Calculated properties

We ran DFT (r2SCAN) on the SrZn2Sn2(100) surface (P21/m, monoclinic) (4.7 Å film) and found that its mean nearest-neighbour (NN) spacing is 2.834 Å, its extent of the slab's atomic coordinates along the surface normal is 2.683 Å and its shortest interatomic contact is 2.679 Å.

When the LiRaFeF6(11-20) surface (P312, trigonal) (5.3 Å film) is calculated with hybrid DFT (HSE06), the mean nearest-neighbour (NN) spacing is 1.977 Å, the extent of the slab's atomic coordinates along the surface normal is 4.728 Å and the shortest interatomic contact is 1.855 Å.

When a (110) film of Ir4Co5 (about 11 Å thick ({100} on the underlying cubic axes), with Ru for the outermost Co) is calculated with DFT-PBEsol, the mean nearest-neighbour (NN) spacing is 2.531 Å, the separation of the outermost nuclei along the surface normal is 9.240 Å and the minimum distance d_min from a substitution site to any atom in the rest of the slab is 2.548 Å.

When the (100) surface of BaAg2SiSe2Te2 (C2) (3.7 Å film) is calculated with hybrid DFT (HSE06), the mean nearest-neighbour (NN) spacing is 2.563 Å, the extent of the slab's atomic coordinates along the surface normal is 2.932 Å and the shortest interatomic contact is 2.307 Å.

When the CrAsTe(100) surface (Pca21, orthorhombic) (12.6 Å film) is calculated with hybrid DFT (HSE06), the mean nearest-neighbour (NN) spacing is 2.549 Å, the extent of the slab's atomic coordinates along the surface normal is 11.16 Å and the shortest interatomic contact is 2.471 Å.

When the (100) surface of In4GaP4As (I-4m2) (8.2 Å film) is calculated with DFT-PBEsol, the mean nearest-neighbour (NN) spacing is 2.483 Å, the extent of the slab's atomic coordinates along the surface normal is 6.959 Å and the shortest interatomic contact is 2.336 Å.

We ran hybrid DFT (HSE06) on the HgZn2SSe2(010) surface (Cm, monoclinic) (6.0 Å film) and found that its mean nearest-neighbour (NN) spacing is 2.380 Å, its extent of the slab's atomic coordinates along the surface normal is 4.606 Å and its shortest interatomic contact is 2.270 Å.

When the ScZr2Zn6(10-10) surface (P6/mmm, hexagonal) (6.4 Å film) is calculated with DFT (r2SCAN), the mean nearest-neighbour (NN) spacing is 2.633 Å, the extent of the slab's atomic coordinates along the surface normal is 4.458 Å and the shortest interatomic contact is 2.505 Å.

When the ZrPd2Au(100) surface (I4/mmm, tetragonal) (6.0 Å film) is calculated with DFT (r2SCAN), the mean nearest-neighbour (NN) spacing is 2.798 Å, the extent of the slab's atomic coordinates along the surface normal is 4.101 Å and the shortest interatomic contact is 2.759 Å.

When the AuCu3-type YTl3(111) surface (8.1 Å film) is calculated with DFT (r2SCAN), the mean nearest-neighbour (NN) spacing is 3.262 Å, the extent of the slab's atomic coordinates along the surface normal is 5.820 Å and the shortest interatomic contact is 3.205 Å.

We ran DFT (r2SCAN) on the SrLa4Se5(110) surface (I4/mmm, tetragonal) (9.1 Å film) and found that its mean nearest-neighbour (NN) spacing is 2.981 Å, its extent of the slab's atomic coordinates along the surface normal is 6.409 Å and its shortest interatomic contact is 2.869 Å.

When the SrLa5In6(001) surface (Immm, orthorhombic) (8.3 Å film) is calculated with DFT (r2SCAN), the mean nearest-neighbour (NN) spacing is 3.387 Å, the extent of the slab's atomic coordinates along the surface normal is 5.968 Å and the shortest interatomic contact is 3.363 Å.

When the PtAg2(10-11) surface (P-3m1, trigonal) (9.2 Å film) is calculated with DFT (r2SCAN), the mean nearest-neighbour (NN) spacing is 2.755 Å, the extent of the slab's atomic coordinates along the surface normal is 8.527 Å and the shortest interatomic contact is 2.680 Å.

When the Ti2C(100) surface (Pnma, orthorhombic) (5.0 Å film) is calculated with DFT (r2SCAN), the mean nearest-neighbour (NN) spacing is 2.072 Å, the extent of the slab's atomic coordinates along the surface normal is 3.841 Å and the shortest interatomic contact is 2.016 Å.

We ran DFT-PBEsol on the Mn2Fe4Ni(11-20) surface (R-3m, rhombohedral) (6.0 Å film) (remark: doubtful) and found that its mean nearest-neighbour (NN) spacing is 2.369 Å, its extent of the slab's atomic coordinates along the surface normal is 4.950 Å and its shortest interatomic contact is 2.320 Å.

When a (110)-oriented film of WRu2Si (about 8 Å thick (on the ordered crystal's own axes), with Co for the outermost Ru) is calculated with DFT-PBEsol, the mean nearest-neighbour (NN) spacing is 2.409 Å, the separation of the outermost nuclei along the surface normal is 6.233 Å and the minimum distance d_min from a substitution site to any atom in the rest of the slab is 2.240 Å.

We ran DFT (r2SCAN) on the Zr4Zn3Al(110) surface (P4/mmm, tetragonal) (8.6 Å film) and found that its mean nearest-neighbour (NN) spacing is 2.853 Å, its extent of the slab's atomic coordinates along the surface normal is 6.683 Å and its shortest interatomic contact is 2.805 Å.

We ran DFT-PBEsol on the Mn2TiS4(010) surface (C2/m, monoclinic) (6.6 Å film) and found that its mean nearest-neighbour (NN) spacing is 2.258 Å, its extent of the slab's atomic coordinates along the surface normal is 6.478 Å and its shortest interatomic contact is 2.220 Å.

When the MgZn2SSe2(11-20) surface (P3m1, trigonal) (6.0 Å film) is calculated with hybrid DFT (HSE06), the mean nearest-neighbour (NN) spacing is 2.377 Å, the extent of the slab's atomic coordinates along the surface normal is 4.497 Å and the shortest interatomic contact is 2.277 Å.

We ran DFT (r2SCAN) on the (100) surface of YNiZn3 (P21/m) (12.1 Å film) and found that its mean nearest-neighbour (NN) spacing is 2.452 Å, its extent of the slab's atomic coordinates along the surface normal is 10.97 Å and its shortest interatomic contact is 2.294 Å.

We ran DFT (r2SCAN) on the (110) surface of Ti4MnRh3 (P4/mmm) (10.5 Å film) and found that its mean nearest-neighbour (NN) spacing is 2.533 Å, its extent of the slab's atomic coordinates along the surface normal is 8.904 Å and its shortest interatomic contact is 2.367 Å.

We ran DFT (r2SCAN) on the (100) surface of Sc4FeCo3 (I4/mmm) (4.3 Å film) and found that its mean nearest-neighbour (NN) spacing is 2.509 Å, its extent of the slab's atomic coordinates along the surface normal is 2.761 Å and its shortest interatomic contact is 2.443 Å.

When the (010) surface of LiAuP2 (C2/m) (11.3 Å film) is calculated with DFT (r2SCAN), the mean nearest-neighbour (NN) spacing is 2.299 Å, the extent of the slab's atomic coordinates along the surface normal is 10.50 Å and the shortest interatomic contact is 2.134 Å.

We ran hybrid DFT (HSE06) on the K2Ti2O5(010) surface (C2/m, monoclinic) (3.8 Å film) and found that its mean nearest-neighbour (NN) spacing is 1.918 Å, its extent of the slab's atomic coordinates along the surface normal is 3.156 Å and its shortest interatomic contact is 1.685 Å.